According to GAM, a (001) film of Ni2Mo (about 8 Å thick ({0001} on the underlying hexagonal axes), with Pt for the outermost Ni) has a work function Φ of 5.07 eV.